DFT results

Crystal, Symmetry, Functional, Mean atomic volume [Å³/atom]
Al4 Au5 In1, P4/mmm, DFT-r2SCAN, 17.2
Ca1 Cd2 Ge1 Si1, I4mm, DFT-r2SCAN, 22.2
Mg1 Se1 Te3 Zn3, Amm2, DFT-r2SCAN, 28.3
Ge1 Si1 Sn2, P-6m2, SevenNet-l3i5 (machine-learned potential), 28.5